| compound | system | method | strain-induced change in total energy [meV per atom] | half-trace of the in-plane stress tensor (compression negative) [GPa] |
|---|---|---|---|---|
| 27R-silicon carbide | +1% biaxial strain in the (0001) plane | PET-OMat-S (machine-learned potential) | 3.704 | 5.523 |